[r2SCAN+rVV10//rev-vdW-DF2] dissociation of adsorbed AlH3(N(CH3)3) into adsorbed AlH2(N(CH3)3) and an adsorbed H atom on the (111) surface of Ir (remark: this method puts whole depositions too far uphill): ΔE of reaction with adsorbates at infinite separation = -0.05 eV
[RPBE//rev-vdW-DF2] reaction Ni(iPr-dad)2* → Ni(iPr-dad)* + iPr-dad* on Ni-terminated δ-Ni2Si(100) (axes b < a < c), iPr-dad: 1,4-diisopropyl-1,4-diazabutadiene (remark: this method puts whole depositions too far uphill): ΔE of reaction with adsorbates at infinite separation = -1.59 eV
[RPBE//r2SCAN+rVV10] clean W(110), reaction CHO2* → H* + CO2 at a full inhibitor layer of HCOOH (bound by HCOOH → CHO2* + ½ H2; 7.4 per nm²), surface cell area 1.48 nm² (remark: r2SCAN+rVV10 missed its lab check on layers' densities and losses): energy change of reaction, with the products still adsorbed = 0.51 eV, E_rxn, separated final state = 0.59 eV, energy of desorption of the volatile product = 0.08 eV
[HSE06-D3(BJ)//r2SCAN+rVV10] α-cristobalite SiO2(101) with 4.9 single silanols per nm², reaction O-Hf(NEtMe)3* + O3 → O-Hf(NEtMe)2(NMeCHMe-OOOH)* (oxidant's insertion; following O-H* + Hf(NEtMe)4 → O-Hf(NEtMe)3* + HNEtMe; the grafted Hf is bonded to one O and one OH of the surface), 1.63 nm² cell (remark: not checked against measurements): E_rxn (product vs. separated reactants) = -2.29 eV
[r2SCAN+rVV10//rev-vdW-DF2] the reaction Ni(PF3)* → Ni* + PF3* on Al/Ni-terminated NiAl(110) (remark: this method puts whole depositions too far uphill): ΔE of reaction with adsorbates at infinite separation = 0.33 eV
[rev-vdW-DF2] CCHCH(O)CCC* fragmentation step giving CCCCHO* + CHC* on an Ru(10-11) slab (remark: not checked against measurements): ΔE of reaction with adsorbates at infinite separation = -0.65 eV
[r2SCAN+rVV10//rev-vdW-DF2] *CH3CH(CH2)CH3 → *CH3C(CH2)CH3 + *H on the Al/Co-terminated CoAl(110) facet (remark: not checked against measurements; the slab's lower magnetic state isn't used): ΔE of reaction with adsorbates at infinite separation = -0.73 eV
[r2SCAN+rVV10//rev-vdW-DF2] splitting of chemisorbed CH3CCH2 into adsorbed CH2CCH2 and a hydrogen adatom on Si-terminated WSi2(112) with the tetragonal structure (remark: not checked against measurements): ΔE of reaction with adsorbates at infinite separation = -0.07 eV
[RPBE//r2SCAN+rVV10] clean Mo(110), reaction iPrOH → OiPr* + H* (by O-H scission; iPrOH = isopropanol), surface cell area 1.12 nm² (remark: not checked against measurements): ΔE, separated reactants → adsorbed products = -1.40 eV
[RPBE//rev-vdW-DF2] the reaction Al(CH3)2Cl2* → Al(CH3)2Cl* + Cl* on Al/Rh-terminated RhAl(110) (remark: this method puts whole depositions too far uphill): ΔE of reaction with adsorbates at infinite separation = -0.18 eV
[rev-vdW-DF2//r2SCAN+rVV10] otherwise H-terminated 4H-SiC(000-1) with bilayer steps, reaction CH3* + H* → CH2* + H2(g) (elimination from an adsorbed fragment; the group's H leaves with the other site's H, and its C atom bonds to that site) at an atom of a step's edge and a top atom bonded to it (Si-CH3 and C-H), 2.62 nm² supercell (remark: not checked against measurements): E_rxn to fully separated products = 3.08 eV, surface reaction energy excluding product desorption = 3.01 eV, energy required to desorb the gaseous product = 0.07 eV
[RPBE//r2SCAN+rVV10] clean (100) surface of TiN, reaction BuSH → SBu* + H* (by S-H scission, on the surface's metal atoms; BuSH = butanethiol), surface cell area 1.16 nm² (remark: not checked against measurements): ΔE, separated reactants → adsorbed products = 0.09 eV
[RPBE//rev-vdW-DF2] the reaction SiH2Cl* → SiH2* + Cl* on Si-terminated IrSi(011) (axes b < a < c) (remark: not checked against measurements): ΔE of reaction with adsorbates at infinite separation = -0.33 eV
[ωB97M-V//r2SCAN+rVV10] hydroxylated wz-ZnO(0001) slab with a bridging OH surface density of 5.6 nm⁻², reaction OH* + BuSH → SBu* + H2O (BuSH = butanethiol), surface cell area 1.08 nm² (remark: not checked against measurements; the polar slab has an unscreened field): ΔE, separated reactants → adsorbed products = -1.93 eV, reaction energy from the separated reactants to the separated products = -0.75 eV, reaction energy from the separated reactants to the separated products, with the surface annealed = -0.95 eV, energy of desorption of the volatile product = 1.18 eV
[r2SCAN+rVV10//rev-vdW-DF2] dissociation of adsorbed SiHI into adsorbed SiI and H on Cu(111) (remark: not checked against measurements): ΔE of reaction with adsorbates at infinite separation = 0.02 eV
[rev-vdW-DF2 on r2SCAN+rVV10 geometries] glassy LaAlO3, reaction La-O + NH3 → La-NH2 + H-O of one molecule with one La-O bond, one scissile bond of 2.28 Å selected for a low-lying transition state, with 6 O around the target La and 3 La around the leaving O, whose other bonds are at 103° and 114° to it (remark: the same calculation in r2SCAN+rVV10 missed its lab check on reaction energies; a learned potential made the glass; other bonds change too; the search is unsure in glasses with a metal; the attacked bond doesn't fully break): ΔE_rxn (vs. free molecule + empty glass, negative = favourable) = -0.23 eV
[rev-vdW-DF2//r2SCAN+rVV10] bare amorphous HfO2 substrate, reaction [C2H6N]* + HfCl4 → Cl* + [C2H6N]HfCl3* at a full inhibitor layer of (dimethylamino)trimethylsilane (bound by SiMe3(NMe2) → SiC3H9* + C2H6N*; 0.8 per nm²), surface cell area 1.19 nm² (remark: not checked against measurements; one patch of a glass that a learned potential made; other bonds change too): reaction energy from the separated reactants to the separated products = -0.28 eV
[rev-vdW-DF2] splitting of surface-bound HI into adsorbed hydrogen and iodine atoms on Co/Si-terminated CoSi(100) (remark: not checked against measurements): ΔE of reaction with adsorbates at infinite separation = -1.03 eV
[rev-vdW-DF2] the reaction CNH* → CN* + H* on Al-terminated γ-TiAl(110) (remark: not checked against measurements): ΔE of reaction with adsorbates at infinite separation = -0.38 eV
[r2SCAN+rVV10//rev-vdW-DF2] reaction Hf(N(CH3)2)2* → Hf(CH3NCH2)(N(CH3)2)* + H* on Hf/N-terminated HfN(100) (remark: this method puts whole depositions too far uphill; the program warned about an electronic state): ΔE of reaction with adsorbates at infinite separation = -0.16 eV
[rev-vdW-DF2] dissociation of adsorbed CCHCHCCHO into adsorbed CHCCHCHC and O on Rh(211) (remark: not checked against measurements): ΔE of reaction with adsorbates at infinite separation = -0.32 eV
[RPBE//rev-vdW-DF2] elementary step C2H2* + * → CHC* + H* on CoSi2(111) with Si termination (remark: not checked against measurements): ΔE of reaction with adsorbates at infinite separation = 0.88 eV
[r2SCAN+rVV10//rev-vdW-DF2] the reaction Si3H8* → SiH3SiH2SiH2* + H* on Si-terminated TiSi(210) (axes b < c < a) (remark: not checked against measurements; an adsorbate has partly split): ΔE of reaction with adsorbates at infinite separation = -0.36 eV
[optB88-vdW//rev-vdW-DF2] the reaction CH3CHCHC* → CH3CCHC* + H* on Al/Ir-terminated IrAl(110) (remark: not checked against measurements): ΔE of reaction with adsorbates at infinite separation = 0.13 eV
[rev-vdW-DF2 on r2SCAN+rVV10 geometries] amorphous Si36F8O68 representing fluorosilicate glass (SiOF) with 7 at.% F, reaction Si-O + HF → Si-F + H-O of one molecule with one Si-O bond, one typical bond, r = 1.63 Å, θ(Si–O–Si) = 130°, nearest neighbors of attacked Si: 4 O, of leaving O: 2 Si (remark: the same calculation in r2SCAN+rVV10 missed its lab check on reaction energies; the glass is a bond-switching model): ΔE_rxn (vs. free molecule + empty glass, negative = favourable) = 0.00 eV
[RPBE//rev-vdW-DF2] splitting of chemisorbed SiBr2Cl into adsorbed SiBr2 and a chlorine adatom on Si-terminated MoSi2(112) with the tetragonal structure (remark: not checked against measurements): ΔE of reaction with adsorbates at infinite separation = -0.20 eV
[optB88-vdW//rev-vdW-DF2] the reaction Mo(NH)Br2* + H* → Mo(NH)Br* + HBr* on Mo/N-terminated β-Mo2N(001) (remark: this method puts whole depositions too far uphill): ΔE of reaction with adsorbates at infinite separation = 1.55 eV
[rev-vdW-DF2//r2SCAN+rVV10] AlN(0001) with 3/4 ML NH2 and 1/4 ML NH3 on the top-layer Al atoms, reaction N-H* + Mo(NMe2)4 → N-Mo(NMe2)3* + HNMe2 (Mo(NMe2)4 = tetrakis(dimethylamido)molybdenum), surface cell area 1.00 nm² (remark: not checked against measurements; the polar slab has an unscreened field): reaction energy from the separated reactants to the separated products, with the surface annealed = -0.14 eV
[HSE06-D3(BJ)//r2SCAN+rVV10] amorphous Al2O3 with 7.2 OH per nm², reaction RuCp2 → Ru(C5H5)* + C5H5* (RuCp2 = bis(cyclopentadienyl)ruthenium), 1.11 nm² cell (remark: not checked against measurements; one patch of a glass that a learned potential made; the slab has a lower form): ΔE_r for forming the adsorbed products from the non-interacting reactants, with the surface annealed = 1.96 eV
[HSE06-D3(BJ)//r2SCAN+rVV10] Si(111), with one H on each top Si atom, etch step (*Si)3Si• + BCl3(g) → (*Si)3SiCl + BCl2(g) (the dangling bond taking Cl from BCl3), 1.15 nm² cell (remark: not checked against measurements): reaction energy from separated reactants to separated products = 0.82 eV, E(adsorbed products) − E(separated reactants) = 0.53 eV, E_des of the gaseous product = 0.29 eV
[HSE06-D3(BJ)//r2SCAN+rVV10] amorphous Si3N4 with 4.3 NH2 and 4.3 NH per nm², carrying the product of Mo(C6H6)2 → Mo(C6H6)* + C6H6, reaction Mo(C6H6)* + H2 → MoH(C6H6)* + H* (with that H on an atom that held the fragment, with further changes of bonds), surface cell area 1.16 nm² (remark: not checked against measurements; its edge-sharing tetrahedra may be unusually reactive; one patch of a glass that a learned potential made; other bonds change too; the precursor's own reaction is doubtful; the slab has a lower form): ΔE, separated reactants → adsorbed products = 0.02 eV
[RPBE//rev-vdW-DF2] SiHOCH(CH3)2(a) → SiOCH(CH3)2(a) + H(a) step on the C49-TiSi2(021) slab terminated by Si (bulk cell with a < c < b) (remark: not checked against measurements; the surface itself rearranges): ΔE of reaction with adsorbates at infinite separation = -0.98 eV